- AlCl3 adsorbed on TiN(111) terminated by a complete O layer on the sites of the next N layer, undissociated, 1.08 molecules/nm²: r²SCAN+rVV10 (remark: an idealized termination; a bond of the surface opens) surface deformation energy 2.07 eV, molecular deformation energy on adsorption 1.52 eV, adsorbate-surface interaction energy relative to the deformed fragments -5.14 eV, nonlocal vdW term of the adsorption energy -0.32 eV, ΔZPVE upon adsorption 0.03 eV, maximum adsorbate vibrational wavenumber (harmonic approximation) 680 cm-1
- SF6 adsorbed on Si(110), with one H on each top Si atom, coverage 0.80 per nm², intact: r²SCAN+rVV10 surface deformation energy 0.00 eV, molecular deformation energy on adsorption 0.00 eV, adsorbate-surface interaction energy relative to the deformed fragments -0.18 eV, nonlocal vdW term of the adsorption energy -0.14 eV
- BuNH2 adsorbed on hydroxylated anatase TiO2(001), with 4.7 terminal OH per nm², undissociated, 0.78 molecules/nm²: r²SCAN+rVV10 (remark: the real surface's reconstruction is left out; at best metastable, as a reacted form is lower in r2SCAN+rVV10) surface deformation energy 0.50 eV, molecular deformation energy on adsorption 0.03 eV, adsorbate-surface interaction energy relative to the deformed fragments -1.77 eV, nonlocal vdW term of the adsorption energy -0.37 eV
- SiH4 adsorbed on Co(0001), with a full layer of H in fcc hollows, coverage 1.19 per nm², intact: r²SCAN+rVV10 surface deformation energy 0.00 eV, molecular deformation energy on adsorption 0.00 eV, adsorbate-surface interaction energy relative to the deformed fragments -0.21 eV, nonlocal vdW term of the adsorption energy -0.15 eV, ΔZPVE upon adsorption 0.02 eV, maximum adsorbate vibrational wavenumber (harmonic approximation) 2234 cm-1
- BF3 adsorbed on W(110), with half a layer of O in threefold hollows (2×1), coverage 0.88 per nm², intact: r²SCAN+rVV10 surface deformation energy 0.28 eV, molecular deformation energy on adsorption 1.60 eV, adsorbate-surface interaction energy relative to the deformed fragments -2.62 eV, nonlocal vdW term of the adsorption energy -0.27 eV, ΔZPVE upon adsorption 0.02 eV, maximum adsorbate vibrational wavenumber (harmonic approximation) 1325 cm-1
- atomic N adsorbed on amorphous Al2O3 with 7.2 F per nm², coverage of 0.90 × 10¹⁴ cm⁻²: r²SCAN+rVV10 (remark: one small patch, and a learned potential made the glass; the surface is metastable, as it has a lower form; a bond of the surface opens) surface deformation energy 4.54 eV, adsorbate-surface interaction energy relative to the deformed fragments -6.41 eV, nonlocal vdW term of the adsorption energy -0.08 eV, ΔZPVE upon adsorption 0.12 eV, maximum adsorbate vibrational wavenumber (harmonic approximation) 1230 cm-1
- benzene adsorbed on bare θ-TaN(0001), ending in Ta, coverage 1.12 per nm², intact: r²SCAN+rVV10 (remark: the surface is metastable, as it has a lower form) surface deformation energy 0.23 eV, molecular deformation energy on adsorption 5.96 eV, adsorbate-surface interaction energy relative to the deformed fragments -10.18 eV, nonlocal vdW term of the adsorption energy -0.77 eV
- SiH3 on clean Mo(110), undissociated, 0.89 molecules/nm²: r²SCAN+rVV10 (remark: at best metastable, as a reacted form is lower in r2SCAN+rVV10) surface deformation energy 0.12 eV, molecular deformation energy on adsorption 0.98 eV, adsorbate-surface interaction energy relative to the deformed fragments -5.13 eV, nonlocal vdW term of the adsorption energy -0.25 eV, ΔZPVE upon adsorption 0.03 eV, maximum adsorbate vibrational wavenumber (harmonic approximation) 2194 cm-1
- SiH(NMe2)3 adsorbed on bare Si0.5Ge0.5(100), with buckled dimers (p(2×2)), undissociated, 0.82 molecules/nm²: r²SCAN+rVV10 (remark: one random arrangement of the alloy) surface deformation energy 0.44 eV, molecular deformation energy on adsorption 0.82 eV, adsorbate-surface interaction energy relative to the deformed fragments -2.98 eV, nonlocal vdW term of the adsorption energy -0.70 eV
- EtI adsorbed on dried amorphous SiO2, with strained, exposed Si and 1.4 free OH per nm², undissociated, 0.69 molecules/nm²: r²SCAN+rVV10 (remark: one small patch, and a learned potential made the glass; the surface is metastable, as it has a lower form) surface deformation energy 0.04 eV, molecular deformation energy on adsorption 0.00 eV, adsorbate-surface interaction energy relative to the deformed fragments -0.68 eV, nonlocal vdW term of the adsorption energy -0.33 eV
- iPrOH adsorbed on bare amorphous InGaZnO4, undissociated, 0.86 molecules/nm²: r²SCAN+rVV10 (remark: one small patch, and a learned potential made the glass) surface deformation energy 0.32 eV, molecular deformation energy on adsorption 0.10 eV, adsorbate-surface interaction energy relative to the deformed fragments -2.24 eV, nonlocal vdW term of the adsorption energy -0.28 eV
- adsorbed H2 on the hydroxylated (-111) surface of monoclinic ZrO2, with 4.5 bridging OH groups per nm², undissociated, 0.75 molecules/nm²: r²SCAN+rVV10 surface deformation energy 0.01 eV, molecular deformation energy on adsorption 0.00 eV, adsorbate-surface interaction energy relative to the deformed fragments -0.19 eV, nonlocal vdW term of the adsorption energy -0.06 eV, ΔZPVE upon adsorption 0.10 eV, maximum adsorbate vibrational wavenumber (harmonic approximation) 4283 cm-1